At the LDA level, the (11-20) face of rhombohedral HgAsP in #160 (thickness t = 10.2 Å) (remark: doubtful: it includes the strain energy of another functional's geometry) shows a specific surface energy of 0.52 J/m2.

At the r2SCAN+rVV10 level, the neutral Pb self-interstitial (Pb_i) in rhombohedral K2PbCr2O8 in #166 (supercell of 26 atoms) shows a total spin moment ms of the cell of 2 Bohr magnetons and a maximum local spin moment of 0.772 Bohr magnetons.

According to HSE06, a (010) film of Cd4ZnS5 (about 10 Å thick ({110} on the underlying cubic axes), with Te for the outermost S) has a calculated energy gap of 1.67 eV.

At the HSE06 level, the (010) face of monoclinic AgGeSiP3 in #8 (thickness t = 3.8 Å) (remark: doubtful: it includes the strain energy of another functional's geometry) shows a specific surface energy of 0.56 J/m2.

At the SCAN+rVV10 level, the neutral Cd self-interstitial (Cd_i) in monoclinic Cs2Cd2SPo2 in #12 (supercell of 28 atoms) shows a calculated largest energy gap near the Fermi level of 0.551 eV and a calculated ε(lowest unoccupied) − ε(highest occupied) of 0.551 eV.

At the vdW-DF3-opt2 level, the (110) surface of MgYScAl in F-43m (7.5 Å film) (remark: doubtful: it includes the strain energy of another functional's geometry) shows a specific surface energy of 1.27 J/m2.

At the r2SCAN+rVV10 level, monoclinic YC in #12 shows a density of states N(E) averaged over approximately EF ± 0.4 eV of 0.515 states/eV per atom.

At the r2SCAN level, Cd3ZnTe2Se2 in C2 shows an incompressibility of 49 GPa.

According to r2SCAN, a neutral H interstitial (H_i) in tetragonal TiTaMo2 in #99 (supercell of 32 atoms) has a maximum host-atom displacement of 0.068 Å.

At the mBEEF level, trigonal CaTlSbCl6 in #149 shows a directionally averaged hole effective mass (harmonic mean) of 1.803 m_0.

According to r2SCAN, trigonal Cu2Ag7 in #162 has a ΔEf of 0.08 eV per atom.

According to SevenNet-l3i5 (machine-learned potential), a neutral Al vacancy (site 1 of 2) in TaRu5Al4 in P-1 (30-atom cell, from the pure elements) has an energy of formation of 3.96 eV.

According to PET-OMat-S (machine-learned potential), tetragonal CoPd2Al3 in #123 has an incompressibility of 153 GPa.

According to HSE06, La6NbO12 in R-3 has a density of states N(E) averaged over approximately EF ± 0.4 eV of 0.708 states/eV per atom.

According to HSE06, the (11-20) face of rhombohedral CaYSeS in #160 (thickness t = 9.9 Å) has a calculated energy gap of 0.00 eV.

According to r2SCAN, tetragonal Ba2MoO4 in #139 has a density of states N(E) averaged over approximately EF ± 0.4 eV of 0.393 states/eV per atom.